Simulation summary

crystal  space group  method  result
Ti4Pd2Pt3  #12  r2SCAN  worst-axis resistivity scaling figure of merit ρ0 × λ 35.8 ×10⁻¹⁶ Ω m²
MgHf2Mo  #123  r2SCAN  worst-axis resistivity scaling figure of merit ρ0 × λ 20.0 ×10⁻¹⁶ Ω m²
Sr3Ni4Si4  #71  r2SCAN  worst-axis resistivity scaling figure of merit ρ0 × λ 47.2 ×10⁻¹⁶ Ω m²
SrCu11  #141  r2SCAN  worst-axis resistivity scaling figure of merit ρ0 × λ 14.8 ×10⁻¹⁶ Ω m²
HfTiC  #12  r2SCAN  worst-axis resistivity scaling figure of merit ρ0 × λ 26.4 ×10⁻¹⁶ Ω m²
ZrTa5Nb6  Immm  r2SCAN  worst-axis resistivity scaling figure of merit ρ0 × λ 7.25 ×10⁻¹⁶ Ω m²
Pd2AuAl3  #123  r2SCAN  worst-axis resistivity scaling figure of merit ρ0 × λ 11.2 ×10⁻¹⁶ Ω m²
URuSb2  P4/nmm  r2SCAN  worst-axis resistivity scaling figure of merit ρ0 × λ 51.6 ×10⁻¹⁶ Ω m²
NbMo5  Cmmm  r2SCAN  worst-axis resistivity scaling figure of merit ρ0 × λ 8.31 ×10⁻¹⁶ Ω m²
CaCuSi2  #63  r2SCAN  worst-axis resistivity scaling figure of merit ρ0 × λ 87.4 ×10⁻¹⁶ Ω m²
ZrCr3  #166  r2SCAN  worst-axis resistivity scaling figure of merit ρ0 × λ 41.1 ×10⁻¹⁶ Ω m²; spin polarization P of the electric current -4 %
Pt5AgZn6  #65  r2SCAN  worst-axis resistivity scaling figure of merit ρ0 × λ 15.6 ×10⁻¹⁶ Ω m²